Simulation summary

r²SCAN+rVV10 gives C12H12Br4N2O4 in C2/c, No. 15 an electron density of states mass of 7.9 m_e, an effective density of conduction states at 300 K of 5.5e+20 per cm³, a distance to the next conduction band of 0.00 eV, a hole mass of 2.4 m_e, a hole density of states mass of 3.1 m_e and an effective density of valence states at 300 K of 1.4e+20 per cm³.